Simulation summary

formula & space group & theory & average volume per atom [Å³/atom] \\
\hline
Cs2BaI4 & C2/m & HSE06 & 54.9 \\